Simulation summary

DFT-r2SCAN run on Ni2Al5Ge(010) [P2_1/m], no spin finished: surface energy σ = 1.21 J m-2
DFT-r2SCAN run on PbAu2O4 [I4_1/a] finished: ΔHf = -0.58 eV/atom
DFT-r2SCAN run on Lu2Hf2WSi4 [Pnma] finished: G = 89 GPa, modulus of elasticity in tension = 222 GPa
DFT-r2SCAN run on BaCa2(O2)3 [P-1] finished: ΔHf = -2.09 eV/atom
r2SCAN+rVV10 run on Cs2Ga2Te5 [C2/c] finished: V/N = 40.4 Å³ per atom
DFT-r2SCAN run on ordered Zr2Si2AsSe0.5S0.5 [P4mm] finished: crystallographic density Dx = 5.68 g cm⁻³, energy relative to competing phases = 30 meV/atom, atomization energy per atom = 5.44 eV/atom, DOS at the Fermi level = 0.20 per eV per atom
DFT-r2SCAN run on SbO2F(100) [C2/c] finished: surface energy σ = 0.59 J m-2
r2SCAN+U, at the ground state's structure run on BaY2MgAl2Hf2O12 [I-42d] finished: estimated EC − E_5d(Ce³⁺) = 0.82 eV
DFT-r2SCAN run on MgTi6C3O6 [P-31m], (2-1-12) surface finished: surface energy σ = 1.15 J m-2
r2SCAN+rVV10 run on Ag7Hg4AlSn3TcTe8Se8 [P1] finished: ΔHf = -0.18 eV/atom
DFT-r2SCAN run on CuScTi2S6 [Cm], no spin finished: crystallographic density Dx = 3.38 g cm⁻³, atomization energy per atom = 4.98 eV/atom
r2SCAN+rVV10 run on Zr3Ti3ZnSb [R3] finished: V/N = 19.1 Å³ per atom
r2SCAN+rVV10 run on BiVS3 [Pnma] finished: net magnetization = 0.40 μB per atom
r2SCAN+rVV10 run on Ag4AlTe2I3 [I-4m2] finished: ΔHf = -0.29 eV/atom
evGW0 from r2SCAN run on ordered GaSb0.2As0.8 [I-4] finished: lowest direct quasiparticle bandgap at the evGW₀ level = 1.40 eV
r2SCAN+rVV10 run on Ba2CuScO3Te(001) [P4/nmm] finished: surface energy σ = 0.74 J m-2
PET-MAD, on structures that it relaxed and DFT didn't run on gamma-ZrNiH3(021) (remark: on (021), nearest to Ni) finished: MLIP activation barrier Ea for dissociation of adsorbed H2 at MLIP-optimized geometries = 0.18 eV, energy of the H2 dissociation transition state, optimised and evaluated with a machine-learned interatomic potential = -0.04 eV, H2 dissociation final-state energy EFS (adjacent fragments, ML potential energies and geometries) = -0.13 eV
r2SCAN+rVV10 run on NaAu3TiTe4 [P-43m] finished: G = 5 GPa, modulus of elasticity in tension = 15 GPa
DFT-PBEsol run on Cu7Al2O10 [C2/m] finished: V/N = 10.3 Å³ per atom
DFT-r2SCAN run on Mn3Pd5CuPb [P4/mmm] finished: ΔHf = -0.39 eV/atom
r2SCAN+rVV10 run on KLiIn2S4 [I-42m], face: (0 0 1) (remark: with most of the surface rearranged) finished: weighted surface energy γ̄ (Wulff shape) = 0.32 J m-2, area fraction of the dominant facet family in the Wulff shape = 61 %, flatness of the minimum-surface-energy crystal shape = 1, crystal elongation from the Wulff construction = 1.03, equilibrium morphology sphericity = 0.85, ΔEf (5 nm particle) = -0.945 eV/atom
r2SCAN+rVV10 run on KBa2PCl2 [P6_3/mmc] finished: net magnetization = 0.00 μB per atom
DFT-r2SCAN run on TaWMoAl [Pmmm], (100) surface finished: surface energy σ = 2.86 J m-2
DFT-HSE06 run on ordered Hf0.25Zr0.75O2 [I-42m] finished: theoretical band gap = 5.83 eV